Calculated properties

TiZrLa2SiGe (P222_1), superlattice with a 1 + 1 repeat by DFT (r2SCAN) => mean bond length at the Ge site for 4-fold coordination 2.808 angstrom